Calculated properties

When the reaction Ti(N(CH3)2)3(Cp)* + H* → Ti(N(CH3)2)3* + CpH* on N/Ti-terminated TiN(100) is calculated with rev-vdW-DF2 (remark: this method puts whole depositions too far uphill), the reaction energy E_rxn, non-interacting separate adsorbates is -1.18 eV. When the etch step (*Si)SiCl3 + Cl(g) → *Si• + SiCl4(g) (Cl• breaking the last Si-Si back bond; once the site has reacted with 2 HCl) on Si(100)-(2×1) surface with every surface dimer terminated by one H per atom (1.18 nm² cell) is calculated with rev-vdW-DF2//r²SCAN+rVV10 (remark: not checked against measurements; its electronic state is in doubt; without the halogen atom's spin-orbit coupling), the energy of the adsorbed product state with respect to the separated reactants is -2.53 eV.